optB88-vdW//rev-vdW-DF2 gives the reaction NH* + O* → OH* + N* on Si/Ti-terminated C54-TiSi2(131) (axes a < b < c) (remark: not checked against measurements) a reaction energy relative to isolated adsorbed species, without coadsorbate interactions of 0.85 eV.

r²SCAN predicts that an In atom (neighbours O at 2.07, 2.13, 2.16, 2.17 and 2.22 Å; nearest metal Ga at 2.97 Å; 5.39 Å from the defect) at an O vacancy with one H 3.9 Å away (charge 0; as H on metal; the missing O was bonded to 2 Ga and 1 Zn; the metals nearest to the vacant site are Zn at 1.4 Å, Ga at 1.9 Å, Ga at 2.3 Å, Zn at 3.1 Å and Zn at 3.7 Å) in amorphous indium gallium zinc oxide with an atomic ratio of In:Ga:Zn = 1:3:2 (remark: a learned potential made the glass; this form is never the stable one in HSE06) has a s-orbital spin population in the atom's PAW sphere of 0.001 electrons, a p component of the local spin magnetization in the PAW sphere of 0.001 electrons and a d spin density integrated over the atom's PAW sphere of 0.001 electrons.

rev-vdW-DF2 predicts that the reaction Sc(acac)3(g) + SiCl4(g) → ScSi(s) + 9/2 C2H2(g) + 6 CO(g) + 4 H2(g) + 4 HCl(g) (acac: acetylacetonate) (remark: this method missed its lab check, putting depositions too far uphill) has an E_elec(products) − E_elec(reactants) of 27.92 eV, a Gibbs free energy change at 200 °C for gaseous reactants and products each at 1 bar of 14.12 eV, a Gibbs free energy change at 300 °C for gaseous reactants and products each at 1 bar of 11.68 eV and a Gibbs free energy change at 400 °C for gaseous reactants and products each at 1 bar of 9.24 eV.

optB86b-vdW on r2SCAN geometries predicts that Li migration by the vacancy mechanism in Ni2Al3 (P-3m1) (on Ni's site, paired with a vacancy of Ni) (remark: not checked against measurements; the whole cell distorts, so it may depend on the cell's size; activation energies built on it missed their lab check) has a migration energy for three-dimensional diffusion of 2.40 eV and an energy of the highest solute–vacancy exchange transition state above the lowest-energy solute–vacancy pair of 1.38 eV.

vdW-DF2 predicts that the SiH3(NiPr2) adsorption complex on clean Ti(0001) (coverage 0.84 per nm², reacted: split into SiC6H14N (on Ti) and 3 × H (on Ti), 3 Si-H bonds opened) (remark: the same calculation in r2SCAN+rVV10 missed its lab check; other products may be lower) has a reactive adsorption energy relative to the gas-phase molecule (negative = exothermic) of -4.00 eV.

RPBE on rescaled r2SCAN geometries predicts that a freestanding [001]-oriented nanowire, 0.49 nm in diameter, of Ta2Si (I4/mcm) (6 atoms per repeat, as Ta4Si2, 300 K, current along the wire) (remark: not checked against measurements; very sensitive to the Fermi level; run without spin, though it may be magnetic) has a ballistic conductance G_b with E_F shifted by -0.2 eV of 1.95 G₀, a ballistic conductance G_b with E_F shifted by -0.1 eV of 2.30 G₀, a ballistic conductance G_b with E_F shifted by +0.1 eV of 1.17 G₀ and a ballistic conductance G_b with E_F shifted by +0.2 eV of 2.75 G₀.

DD-PBE0 on HSE06 geometries predicts that the Si–Cl complex (Si_Al–Cl_O) in corundum (Al2O3) (charge +1, spin 1/2, about C1 symmetry, nucleus: O with 1 Si at 1.73 Å and 3 Al at 1.87 to 2.18 Å, 1.73 Å from the atom with the most spin) (remark: this charge is never the stable one) has an isotropic hyperfine parameter a for ¹⁷O of -70.6 MHz, a ¹⁷O dipolar hyperfine coupling T (A∥ = a_iso + 2T) of -7.40 MHz, a ¹⁷O quadrupole coupling constant of -3.39 MHz and a N↑ − N↓ in the atom's Voronoi cell of 0.047 electrons.

HISS + one-dimensional multiphonon theory with HSE06 coupling gives a Hf vacancy (V_Hf) in HfZrO4 (Pc) (net spin 1 μB at charge -3 and 0 μB at charge -4) (remark: one charge is never the lowest (negative U); the host also self-traps holes; from an extrapolated curve; near or past the s-wave limit, so it only shows fast capture; such values missed their lab check badly, and real capture can be far faster) a direct non-radiative multiphonon capture cross-section for holes at 300 K, defect initially in charge state -4 of 1.5e-14 cm².

transition-state theory with Eckart tunneling on ωB97M-V//ωB97X-D3(BJ) gives the HfCl3 + GeH3Cl abstraction channel of the gas-phase HfCl4 + GeH3 reaction (remark: not checked against measurements; a lower saddle may exist; strong spin-orbit coupling is left out) a decadic logarithm of the fraction of reactive collisions in the infinite-pressure limit at 100 °C of -13.0, a decadic logarithm of the fraction of reactive collisions in the infinite-pressure limit at 200 °C of -11.1, a decadic logarithm of the fraction of reactive collisions in the infinite-pressure limit at 300 °C of -9.8 and a decadic logarithm of the fraction of reactive collisions in the infinite-pressure limit at 400 °C of -8.9.

dielectric-dependent r2SCAN hybrid on r2SCAN geometries gives Hf_Si at the 30° Shockley partial in Si (Fd-3m) (Burgers vector 1/6⟨112⟩, line along ⟨110⟩, glide plane (111), core structure: glide set, with its core atoms paired along the line, one defect per 15.4 Å of line) (remark: the same calculation in r2SCAN missed its lab check) a binding energy to the dislocation in charge state 0 (positive = attractive) of 1.09 eV.

r2SCAN ΔSCF on r2SCAN+rVV10 geometries gives a C atom (in C3H9OSi; bonded to 3 H and Si; one of 3 alike) of reacted SiMe3(OH) (split into C3H9OSi (on Zr) and H (on O)) on clean (-111) face of ZrO2 in the monoclinic phase (coverage 0.75 per nm²) (remark: its lab check passed, but had no case like this; other products may be lower) a C 1s binding energy (referenced to the vacuum level of the adsorbate-free surface, calibrated to one measured line) of 289.17 eV.

ωB97M-V/SMD//B3LYP-D4 gives Si–O bond cleavage in the gallium silicate cluster model Si(OH)3–OGa(OH)2(H2O) by F⁻ in aqueous solution (3 further explicit waters, etchant at 1 mol/L, associative path) (remark: this method missed its lab check; a lower path may exist; the metal has fewer neighbors than in many solids, so may react far more easily than its film; the metal may hold too few waters; forms with a further bridge, which can be much lower, were left out) a ΔE‡_elec(gas) contribution to ΔG‡ (25 °C) of 67.2 kJ/mol, an implicit solvation term in ΔG‡ (25 °C) of 0.1 kJ/mol, a zero-point energy contribution to the Gibbs free energy of activation at 25 °C of -4.3 kJ/mol and a ΔH‡_thermal (25 °C, excl. ZPE) of 1.1 kJ/mol.

harmonic transition-state theory on optB88-vdW//rev-vdW-DF2 gives the reaction RuO(cymene)* → RuO* + cymene* on Ru(10-15) (cymene: p-cymene) (remark: the same calculation in rev-vdW-DF2 missed its lab check on barriers) a log10 of the site-normalized backward rate constant in s⁻¹ at unit coverages, 300 °C of 8.2.

RPBE gives Si on Co sites at the coincidence-matched interface of Ta-terminated WC-type TaN(0001) with B20 CoSi(001) (one antisite atom per 1.54 nm², matched at 8:21 surface cells, rotated by 0°, TaN strained by -0.5% and -1.5%) (remark: the same calculation in r2SCAN missed its lab check; an idealized interface, with no sites tried inside the TaN; the interface was relaxed in a higher electronic state; the host has moments that may be an artifact; the conductor would break within itself first) a change in work of separation per antisite atom from the Rice–Wang model, antisite on the TaN fracture surface, negative for embrittlement of -1.04 eV.

PBE0-D3(BJ)//ωB97X-D3(BJ) gives the reactant complex of the gas-phase abstraction Ti(CH3CH(CH3)O)4 + H → Ti(CH3CH(CH2)O)(CH3CH(CH3)O)3 + H2 (doublet) (remark: not checked against measurements) a ΔH_298 with respect to the isolated reactants of -2.2 kJ/mol.

RPBE on rescaled r2SCAN geometries predicts that a free-standing 1.13 nm thick (110) film of CoSi2 (Fm-3m) (6 atomic layers, with 5 N atoms/nm² adsorbed in an ordered layer on the top face, 300 K, current along [001]) (remark: not checked against measurements) has a ballistic-limit G/W of 6.06 G₀/nm, a ballistic conductance per unit area of 0.411 ×10¹⁵ S/m², a ballistic G/A as a fraction of the bulk value of 0.522, a conductivity normalised by its bulk value at the same constant τ of 0.227 and a ballistic conductance relative to the clean film along the same crystal direction of 1.11.